r2SCAN+D4 run on tungsten dioxydiiodide [C2/c, monoclinic] finished: formation enthalpy = -1.4 eV atom⁻¹
r2SCAN run on Mn3SiC [Cmcm, orthorhombic] finished: formation enthalpy = -0.2 eV atom⁻¹
r2SCAN run on Ba3O2(O2) [Cmcm, orthorhombic] finished: formation enthalpy = -2.4 eV atom⁻¹
r2SCAN run on Ti3MnFe4Co4AlSi3 [P4/mmm] finished: formation enthalpy = -0.5 eV atom⁻¹
r2SCAN+rVV10 run on NaCdInBi2 [P2/m, monoclinic] finished: formation enthalpy = -0.2 eV atom⁻¹
r2SCAN run on Sr4SnO5 [P21/c, monoclinic] finished: formation enthalpy = -2.7 eV atom⁻¹
r2SCAN+rVV10 run on AlSnTaO6 [P21, monoclinic] finished: formation enthalpy = -2.8 eV atom⁻¹
r2SCAN run on Fe4CoPd6Pt7 [Amm2] finished: formation enthalpy = -0.2 eV atom⁻¹
r2SCAN run on Ba3Rh2Bi4 [I212121, orthorhombic], spin polarization neglected finished: formation enthalpy = -0.6 eV atom⁻¹
r2SCAN+U+rVV10 run on CoSbO3 [P21/c, monoclinic] finished: formation enthalpy = -1.4 eV atom⁻¹
r2SCAN+U+rVV10 run on TiW2O7 [Imm2] finished: formation enthalpy = -2.4 eV atom⁻¹
r2SCAN+U+rVV10 run on Bi2VO4 [P1, triclinic] finished: formation enthalpy = -1.7 eV atom⁻¹
r2SCAN run on Sr3ScInSb4 [C2/m, monoclinic] finished: formation enthalpy = -1.0 eV atom⁻¹
r2SCAN run on TiWN3 [R3m, rhombohedral] finished: formation enthalpy = -1.0 eV atom⁻¹
r2SCAN run on L21 Pd2TiIn finished: formation enthalpy = -0.6 eV atom⁻¹
r2SCAN run on Li3O [Pmmn, orthorhombic] finished: formation enthalpy = -1.5 eV atom⁻¹